DFT results

At the PBEsol on r²SCAN+rVV10 geometries level, a substrate-free ZrO2 film 10 cation layers thick, cut parallel to the (111) plane of the monoclinic P21/c crystal (without adsorbed species) (remark: not checked against measurements) shows a specific surface energy (mean of both faces) of 1.28 J m-2, a relative energy ΔE referenced to monoclinic P21/c bulk of 197.7 meV per cation and an unsigned vacuum potential jump ΔV_vac between opposite faces of 0.00 eV. According to r²SCAN + transition-state theory with r²SCAN vibrations, V_Ir–V_Ir divacancy in iridium (Ir) (Fm-3m, no. 225) (remark: this method missed its lab check on diffusion in compounds, but not in pure metals) has a log10 of the defect diffusion coefficient in cm²/s at 300 °C of -16.6.